First-principles data

formula & space group & case & theory & remark & highest zone-center phonon [cm-1] \\
\hline
orthorhombic Na3SbS2Se2 & #42 & - & PET-OMAD-S (machine-learned potential) & without LO-TO splitting & 365 \\
AlNbO4 & F-43m & - & PBEsol & without LO-TO splitting & 1029 \\
Rh4Sn3Pb5 & P-43m & +2.4% uniaxial strain along [110] & SevenNet-l3i5 (machine-learned potential) & without LO-TO splitting & 125 \\
damiaoite (In2Pt) & - & [110], [001] shear strain component = +1.5% & PBEsol & without LO-TO splitting & 141 \\